Within PBEsol, YGa2AlN4 (Pm, no. 6) is found to have a m_h* (harmonic average over directions) of 1.734 m0, a Hill shear modulus of 63.02 GPa, a Young's modulus (Voigt–Reuss–Hill average) of 167.1 GPa, a Poisson's ratio ν_H in the Hill approximation of 0.326 and a longitudinal sound velocity v_l (polycrystalline) of 6.894 km/s.